Calculated properties

We ran r2SCAN+rVV10 on the band of the rock of CH3 bonded to N (mixed with the rock of CH3 bonded to C; the 3rd highest in wavenumber of 3 such; 2 modes per cell) at the reacting site after the step Hf(NEtMe)4 → Hf(NEtMe)3* + NEtMe* on bare β-Si3N4(0001) (1.5 nm² cell) (remark: such values missed their lab check in r2SCAN+rVV10; the product may have lower forms) and found that its harmonic frequency ω of the band's lowest-frequency mode is 1066 1/cm and its harmonic frequency ω of the band's highest-frequency mode is 1095 1/cm.
When an Au-on-Cd substitution in wurtzite cadmium monosulfide is calculated with hybrid DFT (HSE06) (remark: spin-orbit coupling matters here, and is left out; less sure for a partly filled d or f shell; a lower state may be missing), the (0/-) defect level above the top of the valence band is 0.91 eV and the (0/-) defect level below the bottom of the conduction band is 1.31 eV.
We ran DFT (r2SCAN) on the Ti–H complex (Ti_{Al}–Hᵢ) in wurtzite aluminium nitride (space group P6₃mc) (charge -1, Cs symmetry, local vibrational mode: the 2nd highest of 3) and found that its fraction of the mode's kinetic energy localized on the defect's H atom is 0.97 and its angle between the c axis and the displacement of the defect H atom is 90 deg.
We ran DFT (PBEsol) on the band of the Si-O stretch of OH bonded to Si (the higher in wavenumber of 2 such; 2 modes per cell) at the reacting site before the step O-H* + O-Hf(C5H5)(NMe2)2* → (O)2Hf(C5H5)(NMe2)* + HNMe2 (earlier: HfCp(NMe2)3 binds at O-H and loses NMe2 as HNMe2) on amorphous SiO2 with 4.1 OH per nm² (1.5 nm² cell) (remark: such values missed their lab check in r2SCAN+rVV10; one small patch, and a learned potential made the glass) and found that its intensity-weighted band centre (harmonic) is 989 1/cm.
When the ligand redistribution RuCl₄(g) + GeH₄(g) → RuHCl₃(g) + GeH₃Cl(g) is calculated with ωB97X-D3(BJ) (remark: a ground state's spin is unsure; spin-contaminated), the activation entropy ΔS‡ at 298 K and 1 bar for the singlet pathway from isolated reactants is -140.8 J/(mol K) and the zero-point energy correction to the activation enthalpy from separated reactants (singlet pathway) is 7.4 kJ mol⁻¹.
We ran PBEsol on r2SCAN geometries on titanium on the silver sublattice at the γ_us configuration for (111) slip by 1/6[112̄] in Ag (metallic silver) (space group Fm3̄m) (remark: not checked against measurements; this method finds another magnetic state) and found that its segregation energy at the site closest to the fault plane (negative = bound) is 0.048 eV and its ΔE_seg (most favorable site near the fault, negative = segregation favored) is 0.008 eV.
We ran ωB97X-V on a ligand-exchange intermediate for NiCl₂(g) + SiH₂Cl₂(g) → NiHCl(g) + SiHCl₃(g) (triplet state, old and new bonds both present) and found that its Ni–Cl distance for the extra bond between the two reactants is 2.41 angstrom, its order of the additional nickel-chlorine bond between the two reacting species from Mayer analysis is 0.43, its Ni–Si distance for the extra bond between the two reactants is 2.52 angstrom, its order of the additional nickel-silicon bond between the two reacting species from Mayer analysis is 0.30, its total Hirshfeld charge of the reactant 1 fragment is -0.02 e and its net spin population on the first reactant fragment is 1.83.
When a top Ge atom (originally bonded to 5 O) carrying 2 hfac (the surface has 2 H on its O atoms) on bare (110) surface of rutile GeO₂ (1.43 nm² surface cell) is calculated with r2SCAN+rVV10 (remark: a state may be metastable; sensitive to the slab's thickness), the Bader charge q of the germanium atom is 2.60 e, the summed ligand Bader charge is -1.35 e, the Δz of the Ge atom (positive outward) is 1.78 angstrom, the minimum bond length of the Ge atom to the surface is 1.86 angstrom and the number of unbroken bonds between the Ge atom and the surface is 3.
When bulk Si (Fd-3m) containing Zn_Si defects at a site fraction of 1.56% (7.7×10²⁰ cm⁻³) (neutral dopants in a periodic supercell, undoped r2SCAN lattice parameters, without SOC) is calculated with TASK on r2SCAN geometries (remark: not checked against measurements), the VBM position above E_F in the charged, jellium-compensated undoped cell with the same hole count is 0.444 eV.
We ran rev-vdW-DF2 on an ordered monolayer of the alcohol C4H10O (R-OH → RO* + ½ H2, R = butyl) on bare Mo(110) (4.09 molecules per nm², 2 per cell) (remark: this kind of calculation missed its lab check) and found that its height of the monolayer's topmost atom above that of the uncoated surface, excluding hydrogen atoms is 5.5 angstrom.
When H₂ on the hfac-covered Rh(211) surface (2.2 hfac nm⁻²) (1.78 nm² cell, hfac: hexafluoroacetylacetonate) is calculated with RPBE//rev-vdW-DF2 (remark: the same calculation in rev-vdW-DF2 missed its lab check on clean surfaces; it may split as it lands; the search may have missed a lower arrangement of the layer; the clean surface's cell may differ in width), the E_ads − E_ads(clean surface), positive if weaker is 0.50 eV.
We ran r2SCAN with HSE06 band edges on interstitial P in ScAl7N8 (space group Cm) (an ordered alloy) (remark: a lower state may be missing; the guest may have taken a host atom's site; a charge may not be stable; a further charge may be stable) and found that its minimum stable charge state is -3 e.
We ran ωB97M-V/SMD//B3LYP-D4 on the second transition state (TS2) on the pathway in which HF₂⁻ attacks SiF₃-OSiH₃ (a cluster representing SiO₂) in water and breaks its Si–O bond (4 further explicit waters, etchant at 1 mol/L, associative path; at this point: Si-F forms and 3 H transfers) and found that its Si-O Wiberg bond order (bond to the leaving group) is 0.61, its IAO charge on the central Si atom is 2.01 e, its q_IAO(leaving O) is -1.01 e and its Wiberg index for the partially formed Si-F bond is 0.12.
We ran PBEsol at r2SCAN's lattice on the C–F complex (Cᵢ–Fᵢ) in 4H-carborundum (space group P6₃mc) (4H polytype, charge -2, Cs symmetry, local vibrational mode: the only one found about its light atoms, mainly a stretch of C-C) (remark: further local modes may be missing) and found that its wave number within the harmonic approximation is 1278 1/cm.
We ran HSE06 ΔSCF on r2SCAN+rVV10 geometries on a surface Al atom (bonded to 5 O, and to F of the adsorbate; 1.6 Å below the adsorbate-free surface's top heavy atom) beside reacted HF (split into F (on Al) and H (on O)) on hydroxylated α-Al₂O₃(11̄02) (4.1 terminal OH/nm², 4.1 bridging OH/nm²) (surface coverage 0.82 nm⁻²) (remark: its lab check passed, but had no case like this; other products may be lower) and found that its XPS chemical shift of Al 2p3/2 from the substrate component is 0.41 eV.
We ran DD-PBE0 on HSE06 geometries on the Al–Sc complex (Al_{Hf}–Sc_{Hf}) in HfO₂ (hafnium(IV) oxide) (space group Pca2₁) (charge -1, spin 1/2, about C1 symmetry, nucleus: Hf with 7 O at 2.05 to 2.25 Å, 3.61 Å from the atom with the most spin) (remark: this charge is never the stable one; the electron may be partly the host's own; the isotropic part lacks core polarization) and found that its ¹⁷⁷Hf isotropic hyperfine parameter a_iso is -6.74 MHz and its dipolar ¹⁷⁷Hf hyperfine coupling constant T (A∥ = a_iso + 2T) is 0.24 MHz.